HISS+SOC predicts that AlAs3Ga3Sb (R3m, no. 160) has a calculated largest energy gap near the Fermi level of 0.463 eV and a calculated energy gap between occupied and unoccupied states of 0.463 eV.
rMS-RPBEl predicts that an AgLa2Sn2(100) slab (P4/mbm, no. 127) (film thickness 15.2 Å) has a DOS within ~0.2 eV of EF of 0.674 states/eV per atom.
DFT-r2SCAN predicts that a neutral germanium-site vacancy (site 2 of 3) in AuCa2Ge4Pt3 (P-4m2, no. 115) (30-atom host supercell) has a mean radial displacement of the defect's first coordination shell (positive outward) of 0.060 angstrom and a largest displacement of a host atom of 0.170 angstrom.
MS1 gives Ir3La2MnSi4 (P-4m2, no. 115) a DOS within ~0.4 eV of EF of 0.615 states/eV per atom, a spin polarisation of the electronic states near the Fermi level of -0.98 % and a largest atomic spin magnetic moment of 3.330 μ_B.
HSE12 gives a CoSn4(110) slab (I41/acd, no. 142) (film thickness 4.3 Å) (remark: doubtful: it includes the strain energy of another functional's geometry) a γ_surf of 0.72 J/m².
DFT-PBEsol predicts that a Co3Fe4Ni2Pt(010) slab (Amm2, no. 38) (film thickness 5.4 Å) has a γ_surf of 2.74 J/m².
r2SCAN+D3(BJ) predicts that an AlCuIrRu(110) slab (P4mm, no. 99) (film thickness 10.1 Å) has a vacuum work function of 4.91 eV.
N12-SX gives a Br4I2Rb2Ti(010) slab (C2/m, no. 12) (film thickness 15.0 Å) an E_vac − E_CBM of 4.23 eV.
SCAN+rVV10 predicts that a PbSn2Te3(010) slab (Immm, no. 71) (film thickness 15.9 Å) (remark: doubtful: it includes the strain energy of another functional's geometry) has a γ_surf of 0.31 J/m².
DFT-PBEsol gives the (11-20) surface of Pt2NiGe4 (R-3m) (5.9 Å film) a DOS within ~0.2 eV of EF of 0.509 states/eV per atom.
DFT-HSE06 predicts that a neutral tellurium-site vacancy (site 2 of 3) in HgTe6Zn5 (P-4m2, no. 115) (vs. pure elements, 24 atoms/cell) (remark: doubtful: it includes the strain energy of another functional's geometry) has an E_f of 2.96 eV.
TASK predicts that a freestanding sheet of PtS2 (platinum(IV) sulfide) (R-3m, no. 166) (2-layer-thick film) has an E_vac − E_CBM of 4.41 eV.
PET-OMat-S (machine-learned potential) predicts that an aluminum-on-cadmium substitution (next to 4 S) in Cd3Pb3S4Se2 (Cm, no. 8) (1 of 9 replaced) has a ΔE_sub of -0.91 eV.
DFT-PBEsol predicts that a freestanding sheet of AlInS3 has an E_vac − E_CBM of 4.63 eV.
PET-OMat-S (machine-learned potential) predicts that Ga2MnPd (P4/mmm, no. 123) has a lowest zone-centre optic mode frequency (negative when imaginary) of 90.73 cm^-1.
DFT-r2SCAN predicts that F2H2HgMgO2 (Pm, no. 6) (remark: doubtful: the cell and its end members may not have kept one structure) has a mixing energy relative to HMgOF and HHgOF in the Pmn21 structure of 13.70 meV per atom.